Simulation summary

[Mn(C2H6O7P2)(H2O)4](aq), octahedral, sextet, ligand bound by 2 phosphoryl O, protonated at alcohol O and phosphoryl O ×2; ligand, in any protonation state: 1-hydroxyethane-1,1-diphosphonate
functional: B3LYP-D4/C-PCM with no outer waters
shortest bond length from Mn to the ligand's phosphoryl O: 2.167 Å
longest bond length from Mn to the ligand's phosphoryl O: 2.181 Å
shortest Mn–OH2 bond length: 2.220 angstrom
maximum Mn–O distance to coordinated water: 2.245 angstrom